Within HSE06, the (100) surface of Sc5SbTe4 [I4/m] (9.2 Å film) (remark: doubtful: it includes the strain energy of another functional's geometry) is found to have a specific surface energy of 0.57 J/m².
an orthorhombic intermetallic Pt₃Ni₇(110) slab [Pmm2, no. 25] (4.2 Å film) was studied in HSE06, where its calculated VBM–CBM gap equals 0.00 eV.
hexagonal intermetallic Y₃Pt₂AuZn₃ [P6̄2m, no. 189] was studied in r2SCAN, where its calculated VBM–CBM gap equals 0.00 eV.
Within LDA, the (0001) surface of MoRu2 [P63/mmc] (13.0 Å film) is found to have a specific surface energy of 2.57 J/m².